crystal, case, method, remark, result
"SiO2(101) (α-cristobalite, 4.9 single silanols/nm²)", "reaction Al-O-H* + Zr(NMe2)4 → Al-O-Zr(NMe2)3* + HNMe2 (next cycle's ligand exchange; following O-H* + AlMe3 → O-AlMe2* + CH4 and then O-AlMe2* + H2O → O-AlMe(OH)* + CH4 and then O-AlMe(OH)* + H2O → O-Al(OH)2* + CH4; the grafted Al is bonded to one O and one OH of the surface), slab area 1.63 nm² per cell", HSE06-D3(BJ)//r²SCAN+rVV10, the starting surface has a lower form, "computed gap of the thin slab with its surface states (before the step) 7.22 eV; highest occupied level of the slab (before the step, relative to vacuum) -8.48 eV; lowest unoccupied level of the slab (before the step, relative to vacuum) -1.26 eV"
(100) surface of Si0.5Ge0.5 in the 2×1 reconstruction with one Cl at each end of every dimer, "etch step (*Si)GeCl3 + *Si-Cl → *Si-*Si + GeCl4(g), where the two that stay were already bonded before the step (GeCl4 leaving, with a neighbour's Cl; once the site has reacted with 2 HCl), reaction site: Ge, initial bonds to Cl: 2.15, 2.16 and 2.16 Å, to Si: 2.45 Å, bond broken: 2.45 Å, cell area: 1.22 nm²", HSE06-D3(BJ)//r²SCAN+rVV10, "includes the strain of a crowded layer; its k-points omit Γ, so the gap may be too wide; may include the relief of strain in an etched pit; one random arrangement of the alloy", "computed gap of the thin slab with its surface states (after the step, with any gaseous product gone) 1.43 eV; highest occupied level of the slab (after the step, with any gaseous product gone, relative to vacuum) -6.55 eV; lowest unoccupied level of the slab (after the step, with any gaseous product gone, relative to vacuum) -5.12 eV"
hydroxylated α-Al2O3 (0001) with a bridging OH density of 15.3 nm⁻², "reaction O-SiH3* + H2O → O-SiH2(OH)* + H2 (co-reactant's ligand exchange; following O-H* + SiH3(NiPr2) → O-SiH3* + HNiPr2; the grafted Si is bonded to one O of the surface), slab area 1.37 nm² per cell", HSE06-D3(BJ)//r²SCAN+rVV10, -, "computed gap of the thin slab with its surface states (before the step) 5.82 eV; highest occupied level of the slab (before the step, relative to vacuum) -6.58 eV; lowest unoccupied level of the slab (before the step, relative to vacuum) -0.76 eV; computed gap of the thin slab with its surface states (at the transition state) 5.15 eV; computed gap of the thin slab with its surface states (after the step, with any gaseous product gone) 5.97 eV; highest occupied level of the slab (after the step, with any gaseous product gone, relative to vacuum) -6.86 eV"
bare β-Si3N4(0001), "reaction Ti(NMe2)3* → Ti(NMe2)2* + NMe2* (further dissociation; following Ti(NMe2)4 → Ti(NMe2)3* + NMe2*; the grafted Ti is bonded to three N of the surface), 1.50 nm² cell", r²SCAN+rVV10, -, computed gap of the thin slab with its surface states (with the products adsorbed) 1.09 eV
pristine GaP(110), "reaction GeH4(g) → GeH3* + H* (dissociative adsorption; GeH3 goes to the Ga atom and H to the P atom) at two bonded surface atoms (bare Ga and bare P), slab area 1.25 nm² per cell", r²SCAN+rVV10, "its k-points omit Γ, so the gap may be too wide", computed gap of the thin slab with its surface states (before the step) 1.87 eV; computed gap of the thin slab with its surface states (at the transition state) 1.91 eV; computed gap of the thin slab with its surface states (with the products adsorbed) 1.95 eV
Ge(110) with a single hydrogen atom chemisorbed on each first-layer germanium atom, "etch step (*Ge)(*GeH)2Ge• + COF2(g) → (*Ge)(*GeH)2GeF + COF(g) (the dangling bond taking F from COF2), supercell cross-section 1.36 nm²", HSE06-D3(BJ)//r²SCAN+rVV10, "its k-points omit Γ, so the gap may be too wide", "computed gap of the thin slab with its surface states (before the step) 1.14 eV; highest occupied level of the slab (before the step, relative to vacuum) -5.04 eV; lowest unoccupied level of the slab (before the step, relative to vacuum) -3.90 eV; computed gap of the thin slab with its surface states (at the transition state) 1.19 eV; computed gap of the thin slab with its surface states (after the step, with any gaseous product gone) 2.48 eV; highest occupied level of the slab (after the step, with any gaseous product gone, relative to vacuum) -5.36 eV"
"Si(100)-(2×1), with one Cl on each dimer atom", "etch step Cl(g) → Cl (on the site's own Si and its neighbour Si), with the surface's Si-Si (the named bond) parted (the first reaction of Cl• near the Si-Si dimer bond of (*Si)2(*SiCl)SiCl; doped with As; As in place of a subsurface Si, two bonds from the site), 1.18 nm² cell", r²SCAN+rVV10, "a state is metallic, and so sensitive to the k-mesh; its k-points omit Γ, so the gap may be too wide", computed gap of the thin slab with its surface states (before the step) 0.00 eV